Computed values

Within one-shot HSE06 on r2SCAN+rVV10 orbitals and geometries, a polar o-phase (Pca21) HfO₂ (110) film with 8 layers of metal ions and vacuum on both sides (polar axis along c, 1 HCl adsorbed on each surface per 36 Å² cell) (remark: this method missed its lab check; sensitive to the arrangement of H; the k-mesh can miss a band edge) is found to have an ionisation energy (from the bulk band edge, mean of both faces) of 8.86 eV.

a substrate-free ZrO₂ film 5 cation layers thick, cut parallel to the (1̄01) plane of the monoclinic P21/c crystal (bare surfaces) was studied in HSE06 on r2SCAN+rVV10 geometries (remark: not checked against measurements; the k-mesh can miss a band edge), where its ionisation energy (mean of both faces) equals 7.36 eV, its electron affinity (mean of both faces) equals 2.03 eV and its calculated band gap (counting any surface states) equals 5.3 eV.

Within r2SCAN+rVV10, a free-standing (001) film of 6 cation layers cut from polar orthorhombic (Pca21) Hf0.5Zr0.5O2 (polar axis c, Hf and Zr in alternate planes, with 2 × (OH⁻ added on the positive face and H⁺ added on the negative face) per 26 Å² cell, faces named by its polarization as cut) (remark: not checked against measurements; the film left that phase as it relaxed, and what it became depends on the search; sensitive to the arrangement of H; the k-mesh can miss a band edge) is found to have an ionisation energy (polarization's positive face) of 7.20 eV, an ionisation energy (polarization's negative face) of 7.20 eV, an electron affinity (polarization's positive face) of 2.76 eV, an electron affinity (polarization's negative face) of 2.76 eV and a calculated band gap (counting any surface states) of 4.4 eV.